DFT results

formula, space group, case, functional, remark, result
4H-carborundum, "P63mc, No. 186", "Cl incorporated on the C sublattice, 4H polytype, charge +2, spin 1/2, on the hexagonal site of C, about Cs symmetry, nucleus: C with 4 Si at 1.88 to 1.89 Å, 4.38 Å from the atom with the most spin, mean of 3 alike", HSE06, -, isotropic ¹³C hyperfine coupling constant 23.2 MHz; ¹³C anisotropic hyperfine parameter b (A∥ = a + 2b) 1.25 MHz; net unpaired spin inside the atomic Voronoi polyhedron 0.014 electrons; net s-electron spin within the atom's projector augmented-wave sphere 0.003 electrons; N_p↑ − N_p↓ in the atom's PAW sphere 0.006 electrons
alpha-aluminum(III) oxide, "R-3c, No. 167", "pair made of C incorporated on the Al sublattice and an Al vacancy defect, charge +2, spin 2, about C1 symmetry, nucleus: C with 3 O at 1.28 to 1.29 Å, part of the defect, 6.49 Å from the atom with the most spin", PBEsol on HSE06 geometries, the ground state is unsure, isotropic ¹³C hyperfine coupling constant -0.08 MHz; ¹³C anisotropic hyperfine parameter b (A∥ = a + 2b) 0.17 MHz; net unpaired spin inside the atomic Voronoi polyhedron -0.001 electrons
cubic diamond (carbon), -, "pair made of substitutional B and a C vacancy, charge 0, spin 1/2, about Cs symmetry, nucleus: C with 4 C at 1.51 to 1.56 Å, 1.51 Å from the atom with the most spin, mean of 2 alike", PBEsol on HSE06 geometries, may be spin-contaminated, isotropic ¹³C hyperfine coupling constant -10.0 MHz; ¹³C anisotropic hyperfine parameter b (A∥ = a + 2b) 1.02 MHz; net unpaired spin inside the atomic Voronoi polyhedron 0.002 electrons
low quartz (silicon(IV) oxide), -, "pair made of Al incorporated on the Si sublattice and C incorporated on the Si sublattice, charge +1, spin 1, about C1 symmetry, nucleus: C with 3 O at 1.25 to 1.29 Å, part of the defect, 2.52 Å from the atom with the most spin", PBEsol on HSE06 geometries, -, isotropic ¹³C hyperfine coupling constant -0.23 MHz; ¹³C anisotropic hyperfine parameter b (A∥ = a + 2b) 0.41 MHz; net unpaired spin inside the atomic Voronoi polyhedron -0.002 electrons
diamond cubic Si, Fd-3m, "C on Si's site next to interstitial Cr, charge 0, spin 2, about Cs symmetry, nucleus: C with 3 Si at 1.91 to 1.94 Å and 1 Cr at 2.08 Å, part of the defect, 2.08 Å from the atom with the most spin", DD-PBE0 on HSE06 geometries, "rough, as it's sensitive to the k-mesh", isotropic ¹³C hyperfine coupling constant -7.71 MHz; ¹³C anisotropic hyperfine parameter b (A∥ = a + 2b) -1.77 MHz
monoclinic hafnium(IV) oxide, "P21/c, No. 14", "pair made of C incorporated on the O sublattice and an O vacancy defect, charge +1, spin 1/2, on the O site with 4 Hf at a mean 2.20 Å and the O site with 3 Hf at a mean 2.08 Å, about C1 symmetry, nucleus: C with 4 Hf at 2.12 to 2.37 Å, part of the defect and with the most spin", HSE06, this charge is never the stable one, isotropic ¹³C hyperfine coupling constant 29.4 MHz; ¹³C anisotropic hyperfine parameter b (A∥ = a + 2b) 58.3 MHz; net unpaired spin inside the atomic Voronoi polyhedron 0.689 electrons; net s-electron spin within the atom's projector augmented-wave sphere 0.016 electrons; N_p↑ − N_p↓ in the atom's PAW sphere 0.339 electrons
periclase (magnesium monoxide), -, "C incorporated on the O sublattice, charge +3, spin 1/2, about Cs symmetry, nucleus: C with 2 O at 1.43 Å and 4 Mg at 1.97 to 2.40 Å, part of the defect and with the most spin", PBEsol on HSE06 geometries, this charge is never the stable one, isotropic ¹³C hyperfine coupling constant 75.5 MHz; ¹³C anisotropic hyperfine parameter b (A∥ = a + 2b) 69.0 MHz; net unpaired spin inside the atomic Voronoi polyhedron 0.573 electrons